| Formula | Symmetry | Case | Functional | Remark | Result |
|---|---|---|---|---|---|
| tetragonal SrHfIr2Al | I-4m2 | (100) slab, 8.5 Å thick film | HSE06 | - | density of states within about 0.2 eV of the Fermi energy 0.406 states/eV per atom |
| CuAl3 | R-3m | (11-20) surface, 5.6 Å film | LDA | doubtful | density of states within about 0.2 eV of the Fermi energy 0.345 states/eV per atom |
| Pt2Pd | I4/mmm | (110) surface, 7.8 Å film | HSE06 | - | density of states within about 0.2 eV of the Fermi energy 0.921 states/eV per atom |
| rhombohedral RuPt2Al4 | R-3m | (10-11) slab, 10.8 Å thick film | r2SCAN | - | density of states within about 0.2 eV of the Fermi energy 0.373 states/eV per atom |
| InAlPSb | P21/m | (001) surface, 9.7 Å film | TASK | - | density of states within about 0.2 eV of the Fermi energy 0.345 states/eV per atom |
| cubic ScTiIrNi | F-43m | (110) slab, 8.8 Å thick film | rMS-RPBEl | - | density of states within about 0.2 eV of the Fermi energy 0.757 states/eV per atom |
| Ag5Al3 | - | (100)-oriented film, ~9 Å slab cut parallel to the {103} planes of the tetragonal parent structure | PBEsol | - | density of states within about 0.2 eV of the Fermi energy 0.338 states/eV per atom |
| tetragonal Mn2Zr2CGe2 | I4/mmm | (100) slab, 7.6 Å thick film | HSE06 | - | density of states within about 0.2 eV of the Fermi energy 0.400 states/eV per atom; spin polarization near the Fermi level -24.11 %; maximum spin magnetic moment on a single atom 3.989 Bohr magnetons |
| orthorhombic Ru3Ir | Imm2 | (100) slab, 5.4 Å thick film | PBEsol | - | density of states within about 0.2 eV of the Fermi energy 1.439 states/eV per atom |
| orthorhombic ZrCuGe | Pnma | (001) slab, 14.6 Å thick film | HISS | - | density of states within about 0.2 eV of the Fermi energy 0.382 states/eV per atom |
| VMo11 | - | (001)-oriented film, film thickness ~13 Å, {110}-oriented with respect to the parent cubic axes, W in place of the outermost Mo | optB88-vdW | doubtful | density of states within about 0.2 eV of the Fermi energy 0.734 states/eV per atom |
| rock-salt zirconium nitride | - | - | optB86b-vdW | - | density of states within about 0.2 eV of the Fermi energy 0.338 states/eV per atom; average vF 10.05 10⁵ m/s |
| rhombohedral Co2Pd2Ni | R3m | - | HSE12s | doubtful: the run may have ended in a false, metastable or unconverged electronic or spin state | density of states within about 0.2 eV of the Fermi energy 0.343 states/eV per atom; spin polarization near the Fermi level -35.51 %; maximum spin magnetic moment on a single atom 2.451 Bohr magnetons |
| cubic MgZrCo2 | Fm-3m | - | HSEsol+SOC | - | density of states within about 0.2 eV of the Fermi energy 0.129 states/eV per atom |
| tetragonal Fe4CoAl | P4/mmm | - | r2SCAN+rVV10 | - | density of states within about 0.2 eV of the Fermi energy 0.559 states/eV per atom; spin polarization near the Fermi level -44.34 %; maximum spin magnetic moment on a single atom 2.912 Bohr magnetons |
| orthorhombic Pd6NiIn5 | Immm | (001) slab, 19.4 Å thick film | HSE06 | - | density of states within about 0.2 eV of the Fermi energy 0.359 states/eV per atom |
| monoclinic Pt2Pd2Ni5 | C2/m | (100) slab, 10.4 Å thick film | HISS | - | density of states within about 0.2 eV of the Fermi energy 0.244 states/eV per atom; spin polarization near the Fermi level -3.09 %; maximum spin magnetic moment on a single atom 1.388 Bohr magnetons |
| hexagonal Ti7Ni3 | P6_3mc | (10-10) slab, 13.5 Å thick film | PBEsol | - | density of states within about 0.2 eV of the Fermi energy 1.339 states/eV per atom |
| monoclinic Zr2TaSe5Te | Cm | - | rev-vdW-DF2 | - | density of states within about 0.2 eV of the Fermi energy 0.394 states/eV per atom |
| tetragonal Nb2MoNi | P4/mmm | - | HISS | - | density of states within about 0.2 eV of the Fermi energy 0.652 states/eV per atom; average vF 3.937 10⁵ m/s |
| Co2Pt | - | (001)-oriented film, around 11 Å in thickness | HISS | doubtful: the run may have ended in a false, metastable or unconverged electronic or spin state | density of states within about 0.2 eV of the Fermi energy 0.326 states/eV per atom; spin polarization near the Fermi level -43.45 %; maximum spin magnetic moment on a single atom 2.349 Bohr magnetons |
| Pd2Au4In3 | - | (001)-oriented film, approximately 8 Å thick, indexed in the unit cell of the ordered structure | WC | - | density of states within about 0.2 eV of the Fermi energy 0.338 states/eV per atom |
| tetragonal BaPt4Si4 | I4/m | (100) slab, 16.9 Å thick film | optPBE-vdW | doubtful | density of states within about 0.2 eV of the Fermi energy 0.319 states/eV per atom |
| monoclinic Pt4S2Se3Te3 | Cm | 2D form, thickness of 2 layers | rVV10 | - | density of states within about 0.2 eV of the Fermi energy 0.315 states/eV per atom |